Simulation summary

tetragonal YNbO$_4$ (I4$_1$/amd) was studied in DFT-PBEsol, where its static dielectric constant equals 13.0.

Within DFT-HSE06, monoclinic La$_2$Mo$_4$O$_{15}$ (P2$_1$/c) (+1% biaxial strain in the (001) plane) is found to have a theoretical bandgap of 4.74 eV.